Calculated properties

AuNiBa5 in C2/c
functional: DFT-r2SCAN
ρλ along the worst axis: 83.8 ×10⁻¹⁶ Ω m²
transport spin polarization Pt: -6 %

Mo2NbFeSe8 in Pmm2
functional: r2SCAN+rVV10
ρλ along the worst axis: 290 ×10⁻¹⁶ Ω m²
transport spin polarization Pt: 98 %

Mo6AuTe6 in C2
functional: r2SCAN+rVV10
ρλ along the worst axis: 107 ×10⁻¹⁶ Ω m²

Rh6Y5La in Immm
functional: DFT-r2SCAN
ρλ along the worst axis: 20.7 ×10⁻¹⁶ Ω m²